Within DFT-PBEsol, Ba2NbO6Tl (R-3) (ε_[0001] = +1.6%, uniaxial) is found to have an electron effective mass of 0.36 electron masses.
Within DFT-PBEsol, cesium hexafluoroiridate(IV) (Fm-3m) ((111)-plane biaxial strain: +3%) is found to have a magnetic moment of 0.11 μB per atom.
2H-CuO2Sc (shear strain of +4.5% between the [11-20] and [1-100] directions) was studied in MACE-MPA-0 (machine-learned potential), where its energy relative to the unstrained cell equals 5.684 meV/atom and its shear stress equals 3.078 GPa.
Within DFT (r2SCAN), Co6Ge3Si (Cm) (remark: doubtful: the average over energy may be far from the value at the Fermi level itself, and can even change the other way) is found to have a density of states within about 0.2 eV of the Fermi level of 0.386 states/eV per atom.
Bi2O2Se (I4/mmm) (-0.75% uniaxial strain along [100]) was studied in DFT (LDA), where its energy relative to the unstrained cell equals 0.455 meV/atom and its uniaxial stress, positive in tension equals -0.962 GPa.
CoNi7 (I4/mmm) was studied in PET-OMat-S (machine-learned potential), where its elastic constant C44 equals 131.8 GPa, its Poisson's ratio (Hill average) equals 0.293, its longitudinal speed of sound in a polycrystal equals 6.009 km/s, its transverse speed of sound in a polycrystal equals 3.250 km/s and its elastic Debye temperature equals 488.9 K.
C14H16Cl2N2O6 (P-1) (pressurized to 1 GPa) was studied in evGW@r²SCAN, where its calculated band gap equals 4.62 eV.
Within BEEF-vdW, Co3O5Sr2 (Immm) is found to have a density of states within about 0.2 eV of the Fermi level of 0.778 states/eV per atom, a spin polarisation near the Fermi level of -66.45 % and a largest spin moment on one atom of 2.231 μB.